SrPbHf2O6 in Amm2, uniaxial strain ∥ [010]: -1.6% by HSE06@PBE → theoretical band gap 4.60 eV
AlSb (aluminum antimonide) in F-43m, uniaxial strain ∥ [110]: +1.6% by PBE0 → theoretical band gap 2.32 eV [experiment: unstrained AlSb (zincblende, F-43m): band gap 1.6 eV (0 K)]
ordered CaZr0.5Ti0.5O3 in Pmm2 by DFT (PBEsol) → theoretical band gap 2.69 eV
BiCl3 (bismuth chloride) in Pm-3m, under biaxial strain of -1% in the (001) plane by DFT-LDA → theoretical band gap 0.88 eV